Simulation summary

α-cristobalite SiO₂(101) slab bearing 4.9 single silanols (≡Si-OH) per square nanometer of surface, band of the C-C stretch of CH3 bonded to C (mixed with the rock of CH3 bonded to C; antisymmetric N-C stretch of CH2 bonded to C and N; the 3rd highest in wavenumber of 3 such; one mode per cell) at the reacting site after the step O-H* + SiMe3(NEt2) → O-SiMe2(NEt2)* + CH4, 1.6 nm² cell by rev-vdW-DF2 (remark: not checked against measurements; the product may have lower forms) => infrared intensity (per cell, field normal to the surface) 20 km/mol